DFT results

compound & theory & nearest-neighbor Al distance at the saddle point of the minimum-barrier hop [Å] & height above the topmost atom of the clean surface at the saddle point of the lowest-barrier hop [Å] & unsigned Hirshfeld spin moment of the adatom in the transition state for the easiest hop [Bohr magnetons] \\
\hline
lone O ad-atom on Al(100) & r2SCAN+rVV10 & 1.73 & 1.01 & 0.00 \\